DFT results

| formula | symmetry | system | method | remark | result |
|---|---|---|---|---|---|
| the aqueous cleavage of the Si-Si bond of Si(OH)3-SiH3 (a cluster model of silicon) by HF | - | 4 further explicit waters, etchant at 1 mol/L, associative path | ωB97M-V/C-PCM//B3LYP-D4 | this method missed its lab check | G(product complex) − G(separated reactants) at 25 °C -115.7 kJ/mol |
| Σ85 (11 7 0)[001] symmetric tilt grain boundary in bcc Mo | - | - | r2SCAN + Landauer transport | this method missed its lab check | RA 0.790 fΩ m²; ⟨R⟩, average electron reflection probability 48.5 %; ballistic Landauer conductance per unit area 0.6142 ×10¹⁵ S/m² |
| clean Co(0001) surface | - | C atom (in C5H5Mg; bonded to H, 2 C and Mg; one of 5 alike) of reacted MgCp2 (split into C5H5Mg (on Co) and C5H5 (on Co)), θ = 1.19 nm⁻² | RPBE ΔSCF on r2SCAN+rVV10 geometries | not checked against measurements; other products may be lower; the hole is probably overscreened in this small cell; a charge-transfer final state, so the main line may lie higher | core-level C 1s binding-energy shift (relative to C bonded to H, 2 C and Mg in gaseous MgCp2, after adding the adsorbate-free surface's work function) -0.57 eV |
| clean In0.5Ga0.5P(110) | - | reaction Ga(CH3)3(g) → Ga(CH3)2* + CH3* (dissociative adsorption; Ga(CH3)2 goes to the P atom and CH3 to the Ga atom) at two bonded surface atoms (bare Ga and bare P), 1.36 nm² cell | ωB97M-V//r2SCAN+rVV10 | not checked against measurements; one random arrangement of the alloy | energy of reaction, from isolated reactants to product -1.46 eV |
| 2-atom Ta cluster on the bare MgO(100) surface | - | putative global minimum, unreacted with the surface | r2SCAN+rVV10 | this method missed its lab check | average adatom–adatom binding energy per atom of the cluster, isolated-adatom reference (positive = attractive) 1.89 eV; reaction energy for cluster(N) → cluster(N−1) + isolated adatom, all adsorbed 3.78 eV; ΔE per atom relative to bulk metal 4.47 eV; energy released per atom on forming the adsorbed cluster from free gas-phase atoms (positive if exothermic) 3.84 eV |
| alpha-quartz silicon(IV) oxide | P3221 | Ge on the Si site complexed with interstitial O (Ge(Si)–O(i)), charge +2, spin 1, about C1 symmetry, nucleus: O with 2 Si at 1.61 to 1.62 Å, 2.81 Å from the atom with the most spin | DD-PBE0 on HSE06 geometries | - | isotropic hyperfine parameter a for ¹⁷O -1.04 MHz; electron–nuclear dipolar coupling constant T for ¹⁷O (A∥ = A_iso + 2T) -1.01 MHz; ¹⁷O quadrupole coupling constant -5.48 MHz; Voronoi spin population of the atom 0.007 electrons |
| amorphous HfO2 with 6.7 OH per nm² | - | reaction O-H* + Hf(NEtMe)4 → O-Hf(NEtMe)3* + HNEtMe (Hf(NEtMe)4 = tetrakis(ethylmethylamido)hafnium) at a full inhibitor layer of (dimethylamino)trimethylsilane (bound by SiMe3(NMe2) + H* → SiC3H9* + C2H7N; 2.5 per nm²), less one molecule per cell,, 1.19 nm² cell | optB88-vdW//r2SCAN+rVV10 | not checked against measurements; one patch of a glass that a learned potential made; the top may be a constrained point on the way into the layer | ΔE‡ relative to the separated reactants -0.76 eV; ΔE_TS, inhibited minus uninhibited surface, each at its best site 1.42 eV |
| gaseous WO2H | - | name: hydridodioxotungsten | binary-encounter-Bethe (BEB) theory on Hartree-Fock orbitals with an ωB97M-V threshold | not checked against measurements; Hartree-Fock's electronic state may differ from DFT's | electron-impact total ionization cross section (TICS) at 10 eV 0.0259 Å²; electron-impact total ionization cross section (TICS) at 12 eV 0.157 Å²; electron-impact total ionization cross section (TICS) at 15 eV 0.544 Å²; electron-impact total ionization cross section (TICS) at 20 eV 2.08 Å²; electron-impact total ionization cross section (TICS) at 30 eV 4.35 Å²; electron-impact total ionization cross section (TICS) at 50 eV 6.33 Å² |
| product complex of the gas-phase protolysis Mo(CH2CHCH2)Cp(CO)2 + HCl → Mo(CH2CHCH2)Cl(CO)2 + CpH | - | calculated as a singlet | r2SCAN-D4//ωB97X-D3(BJ) | not checked against measurements | 298 K enthalpy referenced to the isolated reactants 24.4 kJ/mol |
| a-In-Ga-O (cation ratio In:Ga = 1:5) | - | O atom (neighbours Ga at 1.85 Å (which has 4 O), Ga at 1.95 Å (5 O), In at 2.11 Å (5 O); 2.94 Å from the defect) at an O vacancy (charge +1; the missing O was bonded to 1 In and 2 Ga; nearest metals Ga at 1.8 Å, Ga at 2.0 Å, In at 2.1 Å, Ga at 3.6 Å and Ga at 3.6 Å) | HSE06 on r2SCAN geometries | not checked against measurements; a learned potential made the glass; this form is never the stable one in HSE06 | ¹⁷O Fermi contact term -64.1 MHz; principal ¹⁷O HFCC (smallest in magnitude) -55.0 MHz; principal value of A(¹⁷O) with the second-largest magnitude -56.1 MHz; ¹⁷O hyperfine principal value (largest in magnitude) -81.3 MHz |
| single gas-phase pair of neutral Cu and Mo atoms | - | energy: CM frame, scattering: classical, potential: repulsive part, state: lowest found | scalar-relativistic LDA | not checked against measurements | diffusion cross-section Q⁽¹⁾ at E = 100 eV 3.85 Å²; diffusion cross-section Q⁽¹⁾ at E = 300 eV 2.44 Å²; diffusion cross-section Q⁽¹⁾ at E = 1000 eV 1.38 Å²; diffusion cross-section Q⁽¹⁾ at E = 3000 eV 0.748 Å² |
| a-In–Ga–Zn–O with cation ratio In:Ga:Zn = 1:3:6 | - | Ga atom (neighbours O at 1.80, 1.82, 1.85 and 2.01 Å; nearest metal Zn at 2.87 Å; 2.4 Å from the defect) at interstitial H (charge +1; as a hydroxyl; nearest metals Ga at 2.4 Å, In at 2.6 Å, In at 2.6 Å, Zn at 2.7 Å and Zn at 2.9 Å) | r2SCAN | such values missed their lab check; a learned potential made the glass | ⁷¹Ga NMR quadrupolar coupling parameter C_Q 29.7 MHz; asymmetry parameter of the nuclear quadrupole interaction 0.26 |
| amorphous In-Ga-Zn oxide (In:Ga:Zn = 2:1:3) | - | O atom (bonded to 3 In and 1 Zn; 3.18 Å from the defect) at interstitial H (charge -1; as H on metal; nearest metals Zn at 1.6 Å, Zn at 1.9 Å, Zn at 2.1 Å, Zn at 2.3 Å and Zn at 3.0 Å) | LAK on r2SCAN geometries | such values missed their lab check; a learned potential made the glass; usually not the lowest form at this charge | oxygen-17 quadrupolar coupling C_Q 3.19 MHz |
| gas-phase dissociation P2⁺ → P⁺ + P | - | parent molecule: diphosphorus | ωB97M-V//ωB97X-D3(BJ) | not checked against measurements | ΔE of dissociation at 0 K 5.12 eV |
| low-density a-InGaZnO4 (ρ = 5.53 g/cm³) | - | Zn atom (bonded to 4 O; 2.69 Å from the defect) at interstitial H (charge +1; as a hydroxyl; nearest metals In at 2.6 Å, Zn at 2.7 Å, In at 2.8 Å, Ga at 3.0 Å and In at 3.1 Å) | LAK on r2SCAN geometries | such values missed their lab check; a learned potential made the glass; the sign means little, as η is near 1 | zinc-67 quadrupolar coupling C_Q 12.5 MHz |
| hexagonal tungsten monocarbide | - | - | r2SCAN | not checked against measurements | ħ²ω_p² (Drude, E ∥ a) 9.93 eV²; (ħω_p,c)² 9.53 eV² |